Ni2MnF6 (space group P42/mnm) / r2SCAN+U+rVV10 / volume: 11.7 Å³ per atom